Calculated properties

With r2SCAN ΔSCF on r2SCAN+rVV10 geometries, we obtain for a surface Rh atom (bonded to 9 Rh, and to C of the adsorbate; level with the adsorbate-free surface's top heavy atom; one of 3 alike) beside intact adsorbed CH3 on bare Rh(111) slab (coverage 1.01 per nm²) a Rh 3d5/2 binding energy (referenced to the Fermi level, calibrated to one measured line) of 306.96 eV, a ΔBE(Rh 3d5/2) vs. the substrate peak of -0.26 eV, an initial-state contribution to the Rh 3d5/2 core-level shift relative to the substrate peak of -0.33 eV and a ΔBE_final(Rh 3d5/2) vs. substrate peak of 0.07 eV.